wurtzite gallium nitride (No. 186), neutral nitrogen vacancy defect (VN), 36-atom cell | DFT-PBE (remark: doubtful) | total spin magnetic moment of the cell: 0.414 μ_B | max. atomic spin moment m<sub>s</sub>: 0.012 μ_B
Br<sub>4</sub>Cl<sub>2</sub>CsRbSn (No. 119) | SevenNet-0 (machine-learned potential) | Γ-point frequency of the computational cell's topmost phonon branch: 266.2 1/cm | enthalpy of mixing ΔH<sub>mix</sub> from the F-43m end members CsRbSnBr<sub>6</sub> and CsRbSnCl<sub>6</sub>: 1.616 meV atom⁻¹
Co<sub>2</sub>Ge<sub>2</sub>Y (100) (No. 139), 3.9 Å film | r²SCAN+rVV10 | vacuum work function: 4.36 eV
S<sub>2</sub>Se<sub>2</sub>SnZr (No. 6), two-dimensional (2D) nanosheet, 1 layer | PBE+D3(BJ) | cleavage energy: 0.35 J/m^2
ordered Mg<sub>0.75</sub>Zn<sub>0.25</sub>F<sub>2</sub> (No. 65), neutral zinc-on-magnesium antisite (ZnMg) (site 1 of 2), 24-atom cell | HSE06@PBE | calculated widest band gap in the vicinity of the Fermi level: 7.633 eV | calculated energy gap between occupied and unoccupied states: 7.633 eV
ordered Ga<sub>0.8</sub>Al<sub>0.2</sub>P (100) (No. 44), 7.8 Å film | HSE06@PBE | IP: 5.91 eV
zinc blende Si<sub>0.5</sub>Ge<sub>0.5</sub> (No. 216) | rev-vdW-DF2 | Hill-averaged shear modulus G<sub>H</sub>: 55.89 GPa | Young's modulus (Voigt–Reuss–Hill average): 133.7 GPa | elastic modulus C<sub>11</sub>: 129.6 GPa | elastic modulus C<sub>12</sub>: 45.26 GPa | elastic modulus C<sub>44</sub>: 67.47 GPa | Poisson's ratio from the Hill-averaged bulk and shear moduli: 0.196
rutile tin dioxide (100), 4.8 Å film | rigid-ion Morse (force field) | E<sub>surf</sub>: 2.17 J/m^2